Formula, Symmetry, Functional, Result
Sr2BiGaO6, P21/c, r2SCAN, E_hull 16 meV/atom; E_coh per atom 4.77 eV atom⁻¹; mass density 7.00 g/cc; ΔEf with SOC -2.143 eV atom⁻¹
monoclinic HgMnBr3, C2/m, r2SCAN+U+rVV10, E_hull 25 meV/atom; mass density 5.92 g/cc; ΔEf with SOC -0.921 eV atom⁻¹